DFT results

At the DFT (r2SCAN) level, tetragonal B2 Fe5 Ta1 Zr2 (P4/mbm, tetragonal) shows a Fe–B nearest-neighbor distance of 2.10 angstrom, a Ta–Fe nearest-neighbor distance of 2.55 angstrom and a Zr–B nearest-neighbor distance of 2.60 angstrom.